R-stacked 2L-MoS2 halfway along the sliding coordinate connecting the AbA BcB and AbA CaC states, site order: bottom to top, uppercase = anion by LDA (remark: not checked against measurements) → energy relative to AbA BcB stacking 19.56 meV per unit cell, interlayer spacing between the facing atomic planes 3.041 Å